According to rev-vdW-DF2, SiH3CH3 on Si-terminated NiSi2(111) with a preadsorbed CH2CHCH2 density of 5.2 × 10¹⁴ cm⁻² (surface cell area 1.15 nm²) (remark: the surface itself rearranges; the layer has a lower arrangement that the search missed; the search may have missed a lower arrangement of the layer) has a d(C–H) in the adsorbate of 1.10 Å, a d(C–Si) in the adsorbate of 1.88 Å and a d(Si–H) in the adsorbate of 1.49 Å.